Calculated properties

Compound & Space group & System & Theory & Remark & Result & observed \\
\hline
ZnSnF$_{6}$ (zinc hexafluorostannate) & Pm & Pb$_\text{Sn}$ defect, sublattice concentration 1/4 & HSE06@PBE & - & theoretical HOMO-LUMO energy gap ΔE$_{HL}$ 2.766 eV & - \\
PdNi$_{2}$ & P$\bar{3}$m1 & - & PET-OMat-S (machine-learned potential) & without LO-TO splitting & highest-frequency Γ mode without LO–TO splitting 265 cm⁻¹ & - \\
ZnCoBr$_{4}$ & - & free-standing 2D crystal & hybrid DFT (HSE06) & - & ionization potential 7.51 eV & - \\
(11$\bar{2}$0) CdHg$_{2}$Se$_{3}$ surface & P3m1 & thickness t = 8.7 Å & DFT-PBE & doubtful: it includes the strain energy of another functional's geometry & γ$_{surf}$ 0.16 J/m^2 & - \\
fluorite-type strontium dichloride & - & Se$_\text{Cl}$ defect, 25% Se substitution & hybrid DFT (HSE06) & - & theoretical HOMO-LUMO energy gap ΔE$_{HL}$ 0.000 eV & - \\
MgO & Fm-3m & (001) surface, 17.0 Å film & hybrid DFT (HSE06) & - & theoretical energy gap 4.98 eV & bulk MgO (Fm-3m): band gap = 7.7 eV (approximate) \\
GeSi$_{5}$ & C2/m & As$_\text{Ge}$ defect, sublattice concentration 1/6 & DFT-PBEsol & - & substitution energy E$_{sub}$ 0.33 eV & - \\
Si$_{2}$SnC & P31m & - & DFT-PBEsol & doubtful: the gap is so narrow that the bands may be inverted & m$_{e}$* 0.34 mₑ & - \\
Ni$_{2}$Al$_{5}$ & P6$_{3}$/mmc & neutral Al$_\text{Ni}$ defect (12-fold site), 28-atom supercell & DFT (LDA) & - & density of states N(E) averaged over approximately E$_{F}$ ± 0.4 eV 0.340 states/eV per atom & - \\
InSbTe3 & R3m & Br substituting for Te (next to 3 Sb), 16.7% Br & PBE+D3(BJ) & - & lattice parameter a 4.256 angstrom; length of lattice vector c 30.02 angstrom; average distance from the dopant site to its 3 nearest neighbors 3.038 angstrom; volumetric strain based on volume per atom 2.042 % & - \\
SnSSe & P3m1 & - & LAK & - & hole eff. mass (directional harmonic avg.) 0.778 mₑ & - \\
vacancy-ordered double perovskite rubidium hexabromostannate(IV) & Fm$\bar{3}$m & - & hybrid DFT (HSE06) & doubtful & theoretical largest gap near E$_{F}$ 2.376 eV & - \\
Fe$_{2}$ZrSi$_{2}$ & I4/mmm & - & DFT (LDA) & doubtful: it includes the strain energy of another functional's geometry & formation enthalpy -0.70 eV/atom & - \\
Pt4NiPd3Si8 & Pm & - & DFT-PBEsol & - & theoretical energy gap 0.00 eV & - \\
BaSrF$_{2}$I$_{2}$ & Imma & - & PET-MAD-S 1.6 (machine-learned potential) & doubtful: it relaxed to a cell whose proportions differ from the given one's by over 8% & formation enthalpy -3.27 eV/atom & - \\
(110) zincblende mercury(II) telluride surface & - & thickness t = 4.6 Å & PW91 & - & theoretical energy gap 1.40 eV & bulk HgTe (zincblende, F-43m): band gap = 0.0 eV (298 K, zero-gap, direct) \\
NbSi$_{2}$C$_{3}$ & P3m1 & - & PET-MAD-S 1.6 (machine-learned potential) & - & bulk elastic modulus 204 GPa & - \\
rutile titanium(IV) oxide & P4$_{2}$/mnm & Nb$_\text{Ti}$ defect, sublattice concentration 1/8 & DFT-PBEsol & doubtful & total magnetic moment per cell 0.202 μ_B; max. atomic spin moment m$_{s}$ 0.029 μ_B & - \\
Na2TaNbO6 & Fm-3m & - & DFT-PBE & doubtful & hole eff. mass (directional harmonic avg.) 1.655 mₑ & - \\
iron orthovanadate-II & - & - & DFT (r2SCAN) & not the ground state & formation enthalpy -2.16 eV/atom & FeVO4 (P-1): formation enthalpy = -277.72 kcal/mol (298 K) \\
(100) LaTi$_{2}$TaO$_{8}$ surface & I$\bar{4}$m2 & thickness t = 10.6 Å & DFT-PBE & - & mean NN distance 1.879 angstrom; slab thickness d between the centres of the outermost atoms 9.442 angstrom; minimum nearest-neighbour distance 1.710 angstrom & - \\
LaIr$_{3}$B$_{2}$ & P6/mmm & neutral V$_\text{B}$ defect, supercell size: 36 atoms, reference: pure elements & PET-OMAD-S (machine-learned potential) & - & E$_{form}$ 0.51 eV & - \\
(11$\bar{2}$0) Cd$_{2}$ZnTe$_{3}$ surface & P3m1 & thickness t = 4.6 Å & DFT (LDA) & - & conduction band minimum below the vacuum level 3.48 eV & - \\
TiGeSi & - & (010) film, about 9 Å thick (on the ordered crystal's own axes), with V for the outermost Ge & DFT (r2SCAN) & - & theoretical energy gap 0.00 eV & - \\
(11$\bar{2}$0) Si$_{3}$C surface & R3m & thickness t = 6.6 Å & DFT (LDA) & - & density of states N(E) averaged over approximately E$_{F}$ ± 0.2 eV 0.336 states/eV per atom & - \\
3R-moly disulfide & R3m & free-standing 2D crystal, number of layers: 1 & DFT (LDA) & - & conduction band minimum below the vacuum level 4.29 eV & MoS2 (P63/mmc): electron affinity = 4 eV \\
Ge (germanium) & P4$_{3}$2$_{1}$2 & (001) facet, 7.0 Å slab, dangling bonds saturated with H & DFT-PBE & - & ionization potential 5.17 eV & - \\
(110) Ti$_{3}$MoCo$_{2}$ surface & Fmm2 & thickness t = 8.6 Å & DFT (LDA) & - & density of states N(E) averaged over approximately E$_{F}$ ± 0.2 eV 1.288 states/eV per atom & - \\
PtGeSb$_{2}$Te$_{5}$ & P3m1 & neutral V$_\text{Ge}$ defect, 36-atom supercell & rev-vdW-DF2 & - & mean outward relaxation of the nearest neighbours around the defect -0.039 angstrom; maximum atomic displacement in the host lattice 0.396 angstrom & - \\
SnGe$_{2}$SeTe$_{2}$ & P3m1 & Cl$_\text{Te}$ defect (3-fold site), sublattice concentration 1/8 & DFT-PBE & - & substitution energy E$_{sub}$ 0.11 eV & - \\
AuAg3 & R-3m & - & DFT-PBEsol & - & formation enthalpy -0.02 eV/atom & - \\
Mg2Hg2Se3S & Fmm2 & - & DFT-PBEsol & doubtful & relative permittivity ε$_{r}$ (electronic contribution, averaged over directions) 7.915; isotropically averaged refractive index n(λ → ∞) 2.813 & - \\